rev-vdW-DF2 run on the reaction HfHNF* → HfHF* + N* on Hf/N-terminated HfN(100) finished: Hf-N distance in the transition state (breaking bond) = 2.86 Å, magnitude of the transition state's imaginary frequency (rigid slab) = 67 cm-1, net Bader charge on the adsorbate in the transition state = -1.42 e, zero-point correction to the forward barrier = -0.03 eV